Simulation summary

According to r²SCAN+rVV10, the removal of one surface atom as GeCl4(g) on Si0.5Ge0.5(100)-(2×1), with one H on each dimer atom, after replacing 3.3 H per nm² by Cl (1.23 nm² cell) (remark: not checked against measurements; an upper bound; one random arrangement of the alloy) has a lowest removal energy found among the sites, with any ligands supplied by the surface of 8.05 eV.

At the RPBE//r²SCAN+rVV10 level, the removal of one surface atom as SiF(g) on H-terminated Si(111) (one H per top Si atom) with 0.9 H per nm² replaced by F (1.15 nm² cell) (remark: not checked against measurements; an upper bound) shows a lowest removal energy found among the sites, with any ligands supplied by the surface of 5.23 eV.

At the rev-vdW-DF2//r²SCAN+rVV10 level, the removal of one surface atom as Cu(g) on Cu(111) surface carrying 13.7 adsorbed oxygen atoms per nm², with no termination before adsorption (0.66 nm² cell) (remark: not checked against measurements; a rebuilt layer, which a real surface needn't reach; an upper bound) shows a lowest removal energy found among the sites, with any ligands supplied by the surface of 3.85 eV.

At the rev-vdW-DF2//r²SCAN+rVV10 level, the removal of one surface atom as AlF3(g) on Al(111) surface carrying 4.8 adsorbed fluorine atoms per nm², with no termination before adsorption (0.83 nm² cell) (remark: not checked against measurements; a rebuilt layer, which a real surface needn't reach; an upper bound) shows a lowest removal energy found among the sites, with any ligands supplied by the surface of 1.72 eV.

At the r²SCAN+rVV10 level, the removal of one surface atom as SiCl4(g) on Cl-substituted β-Si3N4(10-10) (4.5 N nm⁻² removed from the bare surface, 3 Cl added per N removed) (1.32 nm² cell) (remark: not checked against measurements; a rebuilt layer, which a real surface needn't reach; an upper bound) shows a lowest removal energy found among the sites, with any ligands supplied by the surface of 5.25 eV.

At the rev-vdW-DF2//r²SCAN+rVV10 level, the removal of one surface atom as HfF4(g) on amorphous HfO2 with 6.7 OH/nm² after adsorption of 3.3 HF/nm² (1.20 nm² cell) (remark: not checked against measurements; a rebuilt layer, which a real surface needn't reach; an upper bound; one patch of a glass that a learned potential made) shows a lowest removal energy found among the sites, with any ligands supplied by the surface of 4.37 eV.

At the RPBE//r²SCAN+rVV10 level, the removal of one surface atom as RuCl3(g) on Ru(0001) surface carrying 4.0 adsorbed chlorine atoms per nm², with no termination before adsorption (0.76 nm² cell) (remark: not checked against measurements; an upper bound) shows a lowest removal energy found among the sites, with any ligands supplied by the surface of 6.99 eV.

At the rev-vdW-DF2//r²SCAN+rVV10 level, the removal of one surface atom as PCl3(g) on InP (110) surface, bare before adsorption, with 8.2 × 10¹⁴ Cl atoms/cm² adsorbed (1.47 nm² cell) (remark: not checked against measurements; a rebuilt layer, which a real surface needn't reach; an upper bound) shows a lowest removal energy found among the sites, with any ligands supplied by the surface of 1.72 eV.

At the rev-vdW-DF2//r²SCAN+rVV10 level, the removal of one surface atom as NH3(g) on AlN(10-10), with one OH on each top Al and one H on each top N, after adsorbing 8.6 HF per nm² (0.93 nm² cell) (remark: not checked against measurements; a rebuilt layer, which a real surface needn't reach; an upper bound; the starting surface has a lower form) shows a lowest removal energy found among the sites, with any ligands supplied by the surface of 0.45 eV.

At the rev-vdW-DF2//r²SCAN+rVV10 level, the removal of one surface atom as ZnCl2(g) on hydroxylated wurtzite ZnO(0001) bearing 5.6 μ-OH per nm², after Cl replaced 3.7 OH per nm² (1.08 nm² cell) (remark: not checked against measurements; an upper bound; the polar slab has an unscreened field) shows a lowest removal energy found among the sites, with any ligands supplied by the surface of 3.56 eV.

At the rev-vdW-DF2//r²SCAN+rVV10 level, the removal of one surface atom as H2O(g) on rearranged form of amorphous SiO2 with F, after adsorbing 2.8 HF per nm² (1.45 nm² cell) (remark: not checked against measurements; a rebuilt layer, which a real surface needn't reach; an upper bound; one patch of a glass that a learned potential made) shows a lowest removal energy found among the sites, with any ligands supplied by the surface of 0.46 eV.

At the rev-vdW-DF2//r²SCAN+rVV10 level, the removal of one surface atom as Ni(g) on initially bare NiAl(110), after adsorbing 8.7 Br per nm² (0.92 nm² cell) (remark: not checked against measurements; an upper bound) shows a lowest removal energy found among the sites, with any ligands supplied by the surface of 5.45 eV.

At the r²SCAN+rVV10 level, the removal of one surface atom as H2O(g) on Al2O3 (amorphous, initially bare) after HCl adsorption to a surface coverage of 7.2 per square nanometer (1.11 nm² cell) (remark: not checked against measurements; a rebuilt layer, which a real surface needn't reach; an upper bound; one patch of a glass that a learned potential made) shows a lowest removal energy found among the sites, with any ligands supplied by the surface of 1.47 eV.

According to r²SCAN+rVV10, the removal of one surface atom as ZnBr2(g) on initially bare amorphous InGaZnO4, after adsorbing 3.4 HBr per nm² (1.16 nm² cell) (remark: not checked against measurements; a rebuilt layer, which a real surface needn't reach; an upper bound; one patch of a glass that a learned potential made) has a lowest removal energy found among the sites, with any ligands supplied by the surface of 4.11 eV.